1. Cd₂GeO₄ (space group I4̄2d, tetragonal): GGA-PBEsol (remark: without LO-TO splitting) highest optical phonon frequency at Γ 721 cm^-1
2. Pt₃Rh₃IrFe₂ (space group Cm, monoclinic), (010) biaxial strain, ε = +1%: r²SCAN (remark: not the ground state) N(E) within ~0.2 eV of EF 1.052 states/eV per atom, spin polarization around the Fermi energy -2.02 %, highest spin magnetic moment among all atomic sites 3.319 μB
3. C₂N₂O₆S₂ (space group C2/c, monoclinic), at 3 GPa: HSE06+D3(BJ) CBM effective mass 3.25 m₀
4. Bi₃SbSe₂Te₄ (space group Pm, monoclinic), (010) biaxial strain, ε = +2%: r2SCAN+D3(BJ) calculated min. direct gap 0.533 eV